DFT results

| Crystal | Symmetry | Method | Result |
|---|---|---|---|
| VAmSrO₄ | I4mm, #107 | r2SCAN+U | width of hyperbolic range 0.12 eV; mean interband ε2 from 800 to 2500 nm 7.7 |
| NiCuP₂O₇ | C2, #5 | r2SCAN+U | mean spins with what they induce (Cu) 1 μB; mean spins with what they induce (Ni) 2 μB |
| CoFeYB₂ | I-4m2, #119 | r2SCAN | formation energy -0.42 eV per atom |
| ZnNiCo₂ | P4mm, #99 | r2SCAN | resistivity times mean free path along worst axis 28.6 ×10⁻¹⁶ Ω m² |
| ZnCu₈Ni₂ | C2/m, #12 | r2SCAN | field gradient Vzz (Ni) -0.97 ×10²¹ V/m²; field gradient's asymmetry (Ni) 0.03; quadrupole coupling size (Ni) 3.79 MHz; highest NQR line (Ni) 1.89 MHz; field gradient Vzz (Zn) 1.92 ×10²¹ V/m²; field gradient's asymmetry (Zn) 0.01 |
| Bi₂Ag₃K₂Cs | R-3m, #166 | HSE06 | calculated band gap 1.42 eV |
| PtNi₂Sc₂ | P4/mbm, #127 | r2SCAN | volume 15.5 Å³ per atom |
| Rh₉Hf₃Y₃Si₂ | P-62m, #189 | r2SCAN | electrons per atom (filled shells, Y 4d) 2.0; band centre from the Fermi level (filled shells, Y 4d) -2.72 eV; electrons per atom (filled shells, Hf 5d) 2.8; band centre from the Fermi level (filled shells, Hf 5d) -2.91 eV; electrons per atom (filled shells, Rh 4d) 8.4; band centre from the Fermi level (filled shells, Rh 4d) -2.94 eV |
| TiNpNaO₅ | C2/c, #15 | r2SCAN | nearest neighbours (Ti–O) 1.80 Å; nearest neighbours (Np–O) 2.08 Å; nearest neighbours (Na–O) 2.33 Å |
| Nb₂FeCa₂O₈ | C2/c, #15 | r2SCAN+U | field gradient Vzz (Nb) 4.02 ×10²¹ V/m²; field gradient's asymmetry (Nb) 0.19; quadrupole coupling size (Nb) 31.1 MHz; highest NQR line (Nb) 5.17 MHz |
| AlCo₄Fe₃ | P4/mmm, #123 | r2SCAN | field gradient Vzz (Co) 0.11 ×10²¹ V/m²; field gradient's asymmetry (Co) 0.35; quadrupole coupling size (Co) 1.13 MHz; highest NQR line (Co) 0.239 MHz; field gradient Vzz (Al) 0.06 ×10²¹ V/m²; field gradient's asymmetry (Al) 0.00 |
| Mg5Cu4 | C2/m | r2SCAN | colour CIELAB (L*) 88; colour CIELAB (a*) -2; colour CIELAB (b*) -3; colour CIELAB (C*) 4 |